Computed values

Within DFT-PBEsol, Ge3C (P3m1) is found to have a lowest optical phonon at the zone centre (negative if imaginary) of 48.21 cm⁻¹.